Simulation summary

* AlGaTe₃ (Cc, No. 9): PBEsol mh* (harmonic average over directions) 0.601 mₑ, Hill-averaged shear modulus GH 17.02 GPa, Young's modulus (Voigt–Reuss–Hill average) 42.15 GPa, Γ-point frequency of the computational cell's topmost phonon branch 331.4 cm⁻¹, mixing enthalpy with respect to Imm2 Al₂Te₃ and Imm2 Ga₂Te₃ 1.832 meV atom⁻¹, ν (Hill average) 0.238
* Li₃Cl₂At (Imm2, No. 44): r²SCAN (remark: doubtful) mh* (harmonic average over directions) 0.854 mₑ
* Pb₂Cd₂S₃Te (Cm, No. 8): MN15-L (remark: doubtful) mh* (harmonic average over directions) 0.482 mₑ
* RaSnO₃ (Pm3̄m, No. 221): LDA (remark: doubtful) mh* (harmonic average over directions) 1.018 mₑ
* nickel niobate (C2/m, No. 12): vdW-DF (remark: doubtful) mh* (harmonic average over directions) 1.721 mₑ
* PbNb2O6 (C2/m): r²SCAN (remark: doubtful) mh* (harmonic average over directions) 0.746 mₑ
* Na₃Ag₃Sb₂ (R3̄m, No. 166): PBEsol+D3 (remark: doubtful: the gap is so narrow that the bands may be inverted) mh* (harmonic average over directions) 0.240 mₑ
* RbIn2TlSe4 (P-6m2): TASK mh* (harmonic average over directions) 0.902 mₑ
* Ga₂BiPO₈ (Cmmm, No. 65): r²SCAN+D4 (remark: doubtful: the gap is so narrow that the bands may be inverted) mh* (harmonic average over directions) 1.707 mₑ
* LiNa₂BiCl₆ (R3, No. 146): PBEsol (remark: doubtful) mh* (harmonic average over directions) 3.007 mₑ
* CaCdSe₂ (R3̄m, No. 166): PBEsol (remark: doubtful) mh* (harmonic average over directions) 0.404 mₑ
* K₂AuCuS₂ (C2/m, No. 12): r²SCAN+D4 (remark: doubtful) mh* (harmonic average over directions) 0.436 mₑ